Simulation summary

Formula & System & Method & Remark & Result \\
\hline
amorphous SiO2 surface model (OH coverage = 4.1 nm⁻²) & band of the bend of OH bonded to Si (the highest in wavenumber of 3 such; one mode per cell) at the reacting site after the step O-H* + SiH3(NiPr2) → O-SiH3* + HNiPr2, supercell cross-section 1.5 nm² & DFT (PBEsol) & not checked against measurements; one small patch, and a learned potential made the glass; the product may have lower forms; rough, from few k-points & in-plane IR intensity per cell (x + y) 180 km/mol \\
bare Mo(110) & band of the Mo-F stretch of F bonded to Mo and W (4 modes per cell) at the reacting site before the step WF5* → WF4* + F* (earlier: WF6 dissociates at its bond to F), 1.1 nm² cell & r2SCAN+rVV10 & not checked against measurements & IR intensity per cell with the field normal to the surface 7.8 km/mol \\
β-Si3N4(0001) with surface densities of 6.0 nm⁻² for NH2 and 6.0 nm⁻² for NH & band of the C-H stretch of CH bonded to two C and Ru (the higher in wavenumber of 2 such; 2 modes per cell) at the reacting site after the step Ru(chd)(CO)3 → Ru(chd)(CO)2* + CO (chd = 1,3-cyclohexadiene), supercell cross-section 1.5 nm² & rev-vdW-DF2 & not checked against measurements; the product may have lower forms & IR intensity per cell with the field normal to the surface 16 km/mol \\
H-terminated Si(100)-(2×1) (one H per dimer atom) & band of the symmetric C-H stretch of CH3 bonded to O (3 modes per cell) at the reacting site after the step Si-H* + Hf(OMe)4 → Si-Hf(OMe)3* + MeOH, supercell cross-section 1.2 nm² & DFT (PBEsol) & not checked against measurements; the product may have lower forms & IR intensity per cell with the field normal to the surface 45 km/mol \\
bare Ru(0001) & band of the symmetric Ru-Mo stretch of Mo bonded to two Cl and four Ru (mixed with the symmetric Mo-Cl stretch of Cl bonded to Mo and Ru; one mode per cell) at the reacting site after the step MoCl3* → MoCl2* + Cl* (earlier: MoCl5 dissociates at its bond to Cl, then the fragment gives Cl to the face), 1.0 nm² cell & r2SCAN+rVV10 & not checked against measurements; other bonds also changed, which the equation doesn't show; the product may have lower forms & IR intensity per cell with the field normal to the surface 4.7 km/mol \\
amorphous InGaZnO4 surface model (OH coverage = 6.9 nm⁻²) & band of the Si-H stretch of SiH2 bonded to N and O (the higher in wavenumber of 2 such; one mode per cell) at the reacting site before the step O-H* + O-SiH2(NHtBu)* → (O)2SiH2* + tBuNH2 (earlier: SiH2(NHtBu)2 binds at O-H and loses NHtBu as tBuNH2), supercell cross-section 1.2 nm² & DFT (PBEsol) & not checked against measurements; one small patch, and a learned potential made the glass & IR intensity per cell with the field normal to the surface 24 km/mol \\